Computed values

We ran HSE06 on r2SCAN geometries on the metal with the most spin at an O vacancy (charge +1) in amorphous In-Ga oxide (In:Ga = 1:5) (remark: not checked against measurements; a learned potential made the glass; this method's Ga and In couplings were 30 to 70% too small in two measured radicals; the isotropic part lacks core polarization; such forms are almost never the stable ones; some sites may ionize in a larger cell; some sites aren't minima in HSE06) and found that its isotropic ⁶⁹Ga hyperfine coupling (mean over 21 sites where that is Ga) is 2132 MHz, its isotropic ⁶⁹Ga hyperfine coupling (lowest of 21 sites where that is Ga) is 1134 MHz, its isotropic ⁶⁹Ga hyperfine coupling (highest of 21 sites where that is Ga) is 4160 MHz, its scatter (1σ) of the isotropic ⁶⁹Ga hyperfine coupling (over 21 sites where that is Ga) is 853 MHz, its isotropic ⁶⁹Ga hyperfine coupling (mean over the 18 sites where it's bonded to 3 O) is 2210 MHz and its isotropic ⁶⁹Ga hyperfine coupling (mean over the 3 sites where it's bonded to 4 O) is 1666 MHz.

When the reactant complex of the gas-phase abstraction Ir(EtCp)(chd) + H → Ir(cyclo[C(CHCH3)CHCHCHCH])(chd) + H2 (doublet; chd: 1,3-cyclohexadiene) is calculated with PW6B95-D3(BJ)//ωB97X-D3(BJ) (remark: not checked against measurements), the H_rel (298 K, separated reactants as zero) is -2.1 kJ/mol.

When SiF₃CH₃(ads) → SiF₂CH₃(ads) + F(ads) on the W(110) surface is calculated with harmonic transition-state theory on RPBE//rev-vdW-DF2 (remark: DFT didn't follow the whole path; the reactant is unbound in this method, so this means little), the log10 of the forward rate coefficient in s⁻¹ at 200 °C is 5.0, the log10 of the forward rate coefficient in s⁻¹ at 300 °C is 6.1 and the log10 of the forward rate coefficient in s⁻¹ at 400 °C is 6.9.

We ran r2SCAN+rVV10 on bis(ethylcyclopentadienyl)ruthenium adsorbed on a full inhibitor layer of HCOOH (bound by HCOOH → CHO2* + ½ H2; 7.6 per nm²), less one molecule per cell, on clean Ru(0001) surface (surface cell area 1.57 nm²) and found that its shortest H–O distance between the molecule and an inhibitor (H in the molecule, O in the inhibitor) is 2.34 Å, its h(Ru) of the precursor above the uppermost heavy atom of the unperturbed layer is 3.4 Å and its adsorbate net charge from Bader analysis is 0.01 e.

When a Ga atom (bonded to 4 O; 2.97 Å from the defect) at an O vacancy (charge +2; the missing O was bonded to 2 In and 1 Ga; nearest metals Ga at 2.4 Å, In at 2.5 Å, In at 2.5 Å, Ga at 3.0 Å and Zn at 3.1 Å) in amorphous InGaZnO₄ (a-InGaZnO₄) is calculated with DFT (r2SCAN) (remark: such values missed their lab check; a learned potential made the glass), the C_Q(⁷¹Ga) is 23.1 MHz and the asymmetry parameter η of the electric field gradient tensor is 0.20.

When the initially bare monoclinic ZrO₂ (-111) surface at a HCl coverage of 0.8 nm⁻² (1.33 nm² supercell) is calculated with r2SCAN+rVV10, the ⟨q_Bader⟩ before modification, surface Zr sites taking up 1 added Cl is 2.65 e, the ⟨q_Bader⟩ after modification, surface Zr coordinated by 1 added Cl is 2.65 e, the mean Zr–O back-bond length before modification, for back bonds that stay intact, surface Zr bonded to 1 of the added Cl is 2.115 Å and the ⟨d(Zr–O)⟩ of the intact back bonds after modification for surface Zr bonded to 1 of the added Cl atoms is 2.168 Å.

When S at the Σ3 (112) symmetric tilt boundary with a [1-10] tilt axis in fcc copper (substitutional at Cu site, 6.39 solute atoms/nm²) is calculated with r2SCAN + Landauer transport (remark: this method missed its lab check on pure metals' clean boundaries; may not be converged), the excess specific resistance relative to the clean boundary is 0.555 fΩ m², the resistance-area product is 0.660 fΩ m², the mean electron reflection probability is 42.7 % and the Landauer–Büttiker conductance per unit area is 0.6462 ×10¹⁵ S/m².

We ran DFT (LDA) on the polar Pca2₁ phase of HfO₂ with 6.25 cat.% Ca and compensating vacancies on 3.12% of O sites ((001) epitaxial film, +2% biaxial strain, alloy modeled by one Hf₃₀Ca₂O₆₂ SQS) (remark: not checked against measurements) and found that its lattice constant a is 5.294 Å, its unit-cell dimension along the b axis is 5.080 Å and its unit-cell parameter c is 4.972 Å.

When the gas-phase dissociation Mo(NtBu)2Br2 → Mo(NtBu)2Br + Br is calculated with r2SCAN-D4//ωB97X-D3(BJ) (remark: not checked against measurements), the bond dissociation energy at 0 K is 3.75 eV.

We ran HSE06 on r2SCAN+rVV10 geometries on a free-standing (0001)-cut membrane of corundum-structured Al₂O₃ (R-3c) comprising 5 cationic layers (hkl relative to a 4.8 Å × 4.8 Å × 13.0 Å cell, unpassivated) (remark: this method missed its lab check; the k-mesh can miss a band edge) and found that its average bulk-referenced IP of the two surfaces is 7.50 eV.

When gaseous SnF4(OMe2) (name: (dimethyl ether)tetrafluorotin) is calculated with ωB97M-V//ωB97X-D3(BJ), the Sn 5s weight in the excess-electron MO of the fragmented anion is 43 %, the F 2p weight in the excess-electron MO of the fragmented anion is 33 %, the Sn 5p weight in the excess-electron MO of the fragmented anion is 18 %, the excess-electron orbital weight outside the occupied shells of the isolated atoms (dissociated anion) is 4 % and the ⟨r²⟩^(1/2) of the extra electron's orbital in the dissociated anion is 1.8 Å.

When the initial uptake of SiH3Cl with no inhibitor on H/Ge(100)-(2×1) (1 H per dimer atom) vs a-SiO₂ (OH density 4.1 nm⁻²) (precursor pressure of 10 Pa) is calculated with transition-state theory on HSE06-D3(BJ)//r2SCAN+rVV10 (no better than guessing on published processes) (remark: r2SCAN+rVV10 missed its lab check on sticking probabilities; first steps on ideal surfaces, not a film's selectivity; one patch of a glass that a learned potential made; the slab has a lower form; this approach missed its lab check on selectivity), the log10 uptake rate ratio (H-terminated Ge/SiO₂) at 400 °C is -4.6, the log10 uptake rate ratio (H-terminated Ge/SiO₂) at 500 °C is -3.8 and the log10 uptake rate ratio (H-terminated Ge/SiO₂) at 600 °C is -3.1.

When the reaction O-H* + Ru(cymene)(chd) → O-Ru(cymene)(chd·H)* (Ru(cymene)(chd) = (1,3-cyclohexadiene)(p-cymene)ruthenium) on methylated amorphous SiO₂ as a model for SiOCH, with 2.8 Si–CH₃ nm⁻² and 1.4 OH nm⁻² (surface cell area 1.45 nm²) is calculated with r2SCAN+rVV10 (remark: one patch of a glass that a learned potential made; the slab may have a lower form), the d(H–C) of the new bond in the product is 1.09 Å and the d(Ru–O) of the new bond in the product is 2.15 Å.

We ran PBEsol on r2SCAN geometries on the point defect Niᵢ in molybdenum nitride Mo₂N [I4₁/amd] (remark: not checked against measurements; the host's order may not be its lowest; the perfect host can distort, which makes this less sure; a lower, rearranged form of the interstitial may be missing) and found that its heat of solution of Ni from bulk nickel is 2.26 eV.

When the etch step *CoCl + *Cl → CoCl2(g) (the Co is an adatom, and takes Cl from the terrace) on Co(0001) with 1.2 Cl per nm² on its terrace (0.84 nm² cell) is calculated with r2SCAN+rVV10 (remark: not checked against measurements; a higher saddle may lie on the way), the energy barrier is 0.32 eV and the reverse barrier from the adsorbed products is 0.21 eV.

We ran PBE0-D3(BJ)//ωB97X-D3(BJ) on the Ti⁻ + O channel of DEA to gaseous TiO (remark: not checked against measurements) and found that its 0 K thermochemical limit for the reaction is 6.53 eV.

We ran BEEF-vdW on rescaled rev-vdW-DF2 geometries on In in place of one Si atom 3.1 Å below the Ni-terminated δ-Ni2Si(100) surface (axes b < a < c) (remark: the same calculation in rev-vdW-DF2 missed its lab check on pure metals; the clean slab may be magnetic) and found that its substitution energy of In for Si (In referenced to gas-phase InH₃ minus 3/2 H₂, Si to solid Si) is 0.01 eV.

We ran optB88-vdW//rev-vdW-DF2 on the dissociation of adsorbed CH₃Cl into adsorbed CH₃ and Cl on the Al/Ir-terminated IrAl(110) surface (remark: not checked against measurements) and found that its reaction energy with each species adsorbed separately is -1.03 eV.

When Si on Hf's site next to Sn on Hf's site in monoclinic HfO2 [P21/c] (charge 0) is calculated with DFT (r2SCAN), the net atomic charge from Bader analysis for one O atom 2.9 Å from the center of the defect is -1.48 e, the net atomic charge from Bader analysis for one O atom 3.0 Å from the center of the defect is -1.30 e, the net atomic charge from Bader analysis for one Hf atom 3.1 Å from the center of the defect is 2.64 e, the net atomic charge from Bader analysis for one O atom 3.3 Å from the center of the defect is -1.29 e, the net atomic charge from Bader analysis for one O atom 3.6 Å from the center of the defect is -1.35 e and the net atomic charge from Bader analysis for one O atom 3.7 Å from the center of the defect is -1.28 e.

We ran PBEsol on rescaled r2SCAN geometries on a free-standing 0.61 nm thick (100) film of Al₃Sc intermetallic [Pm-3m] (3 atomic layers, Al-terminated on both sides, ordered N adlayer of 6 atoms/nm² on the top surface) (remark: not checked against measurements) and found that its [E(slab + n N) − E(slab) − (n/2) E(N₂)]/n without ZPE is -1.21 eV.

When the reaction Al* + F* + H(Me2amd)(g) → Al(Me2amd)* + HF(g) (Me2amd = N,N'-dimethylacetamidinate) at a top Al atom (originally bonded to 4 F and 2 O) on amorphous AlOF (in a rebuilt form of the surface, 1.39 nm² cell) is calculated with ωB97M-V//r2SCAN+rVV10 (remark: not checked against measurements; one site of one small amorphous model), the reaction energy of the ligand uptake step is -0.51 eV.

When antipolar orthorhombic (Pbca) Hf0.5Zr0.5O2 (clamped to the polar phase's (111) plane at -1% biaxial strain, in its own lowest orientation, one quasi-random Hf16Zr16O64 cell) is calculated with HSE06 on r2SCAN+rVV10 geometries (remark: not checked against measurements), the energy relative to the polar orthorhombic Pca2_1 film is -14.3 meV per formula unit.

When gaseous WO2(OEt)2 (name: diethoxodioxotungsten) is calculated with binary-encounter-Bethe (BEB) theory on Hartree-Fock orbitals with an ωB97M-V threshold (remark: not checked against measurements; Hartree-Fock's electronic state may differ from DFT's), the total electron-impact ionization cross section Q_ion(100 eV) is 18.9 Å², the total electron-impact ionization cross section Q_ion(200 eV) is 15.9 Å², the total electron-impact ionization cross section Q_ion(500 eV) is 9.78 Å² and the total electron-impact ionization cross section Q_ion(1000 eV) is 6.04 Å².

When the reaction H(g) + H* → H2(g) (abstraction by a radical) at a surface Si atom on hydrogen-covered 4H-SiC(0001) (0.98 nm² supercell) is calculated with RPBE//r2SCAN+rVV10 (remark: not checked against measurements), the adsorption energy of the reactant before it reacts (negative values mean binding) is 0.07 eV, the energy of the separated products relative to the separated reactants is -0.87 eV, the ΔE_rxn from the separated reactants to the adsorbed products, prior to desorption is -0.87 eV and the E_des of the gaseous product is 0.00 eV.